rev-vdW-DF2 gives InEt3 adsorbed on bare Cu(111) (coverage 0.67 per nm², reacted: split into InC4H10 (on Cu) and C2H5 (on Cu), 1 In-C bond opened) (remark: the same calculation in r2SCAN+rVV10 missed its lab check; other products may be lower) a reaction energy for chemisorption from the gas, with reaction at the surface (negative = exothermic) of -1.57 eV.
r2SCAN+rVV10 gives TaCl5 adsorbate on a clean CoSi2(111) substrate ending in a Si/Co/Si trilayer (coverage 0.91 per nm², reacted: split into TaCl3 (on Co and Si), Cl (on Si) and Cl (on Co and Si), 2 Ta-Cl bonds opened) (remark: not checked against measurements; other products may be lower) a reaction energy for chemisorption from the gas, with reaction at the surface (negative = exothermic) of -1.91 eV.